Simulation summary

Compound, Symmetry, Theory, Result
CdPdSeO6, P-31c, r²SCAN+rVV10, ρ 6.35 g/cm^3; energy relative to competing phases 21 meV/atom; cohesive energy of the solid 3.68 eV per atom
Cu2CdSiSeS3, Cm, DFT-r2SCAN, shear modulus μ 30 GPa; Young's modulus of elasticity 79 GPa